DFT results

## one Sn atom on free-standing monolayer 1H-WS2 with a vacancy of one W and three of its S neighbours (cut from the upper face), where it lands from above, in a periodic sheet of 77 atoms
HSE06+rVV10 on r2SCAN+rVV10 geometries results
highest filled level relative to the vacuum (on the atom's side): -5.34 eV
lowest empty level relative to the vacuum (on the atom's side): -4.59 eV

## one In atom on free-standing pristine monolayer 1T-HfS2, where it lands, in a periodic sheet of 48 atoms
HSE06+rVV10 on r2SCAN+rVV10 geometries results
remark: the spin state depends on the k-mesh
highest filled level relative to the vacuum (on the atom's side): -4.68 eV
lowest empty level relative to the vacuum (on the atom's side): -4.44 eV

## one K atom on free-standing monolayer 1H-WSe2 with two neighbouring Se vacancies in the upper face, where it lands from above, in a periodic sheet of 79 atoms
r2SCAN+rVV10 results
highest filled level relative to the vacuum (on the atom's side): -4.07 eV
lowest empty level relative to the vacuum (on the atom's side): -3.60 eV

## one ruthenium atom on free-standing monolayer 1H-WSe2 with oxygen in place of one selenium of the upper face, binding site reached from above, in-plane periodic sheet, 81 atoms per cell excluding the adatom
r2SCAN+rVV10 results
highest filled level relative to the vacuum (on the atom's side): -4.66 eV
lowest empty level relative to the vacuum (on the atom's side): -3.74 eV

## individual Cd atom on a free-standing 1H-WSe2 membrane with a single-atom W vacancy, binding site reached from above, in-plane periodic sheet, 80 atoms per cell excluding the adatom
HSE06+rVV10 on r2SCAN+rVV10 geometries results
highest filled level relative to the vacuum (on the atom's side): -5.32 eV
lowest empty level relative to the vacuum (on the atom's side): -4.69 eV

## one Co atom on free-standing monolayer 1H-MoSe2 with one Mo vacancy, where it lands, in a periodic sheet of 80 atoms
r2SCAN+rVV10 results
highest filled level relative to the vacuum (on the atom's side): -5.13 eV
lowest empty level relative to the vacuum (on the atom's side): -4.67 eV

## one Mn atom on free-standing monolayer 1H-MoSe2 with two Se vacancies, one in each face and as close as they can be, where it lands, in a periodic sheet of 79 atoms
HSE06+rVV10 on r2SCAN+rVV10 geometries results
highest filled level relative to the vacuum (on the atom's side): -5.48 eV
lowest empty level relative to the vacuum (on the atom's side): -3.92 eV

## individual Bi atom on a free-standing 1H-MoS2 membrane with a single-atom Mo vacancy, adsorption geometry, 80-atom sheet under periodic boundary conditions
HSE06+rVV10 on r2SCAN+rVV10 geometries results
highest filled level relative to the vacuum (on the atom's side): -5.57 eV
lowest empty level relative to the vacuum (on the atom's side): -4.55 eV